r²SCAN, with independent particles gives V2W2FeB4 [C2/m] (gap: HSE06) a film thickness required to reach an optical density of 3 at 193 nm of 46 nm, a Re(ñ) of the film at 193 nm of 1.92 and an extinction coefficient κ of the film at a wavelength of 193 nm of 2.28.

HSE gives PbS2 [P-3m1, No. 164] an assured m*_DOS,e (HSE06) of 0.16 mₑ, a minimum direct CB1–CB2 splitting near the CBM (HSE06, up to 5 eV) of 2.75 eV and a limited conduction-band DOS effective mass from HSE06 of 0.16 mₑ.